First-principles data

a single Mn adatom on Al(111) under 1.5% of biaxial tension was studied in RPBE (remark: not checked against measurements), where its lowest hopping diffusion barrier equals 0.039 eV.